Calculated properties

rearranged form of amorphous Si3N4 with NH2 and NH, then modified (added HCl: 5.2 per nm²), recoil ejection of NH4 from the surface, kick along the outward normal to the group NH4 as a whole, which has no covalent bonds to the surface and whose N lies 1.01 Å below the highest atom, 1.16 nm² cell at 0 K, one trajectory after a recoil of 5.975 eV / r²SCAN molecular dynamics (remark: a learned potential made the glass) / kinetic energy of the NH4 centre-of-mass motion normal to the surface after 6.73 fs: 5.81 eV / kinetic energy of the NH4 centre-of-mass motion normal to the surface after 13.57 fs: 5.36 eV / kinetic energy of the NH4 centre-of-mass motion normal to the surface after 20.3 fs: 4.82 eV / kinetic energy of the NH4 centre-of-mass motion normal to the surface after 26.74 fs: 4.33 eV / kinetic energy of the NH4 centre-of-mass motion normal to the surface after 34.7 fs: 3.79 eV / kinetic energy of the NH4 centre-of-mass motion normal to the surface after 42.68 fs: 3.34 eV